Calculated properties

| crystal | method | minimum interfacial distance [Å] | interfacial dipole [eV] |
|---|---|---|---|
| film of bcc V(110) on cubic LaP(100), coincidence cell 2 | r2SCAN+rVV10 | 2.36 | 1.72 |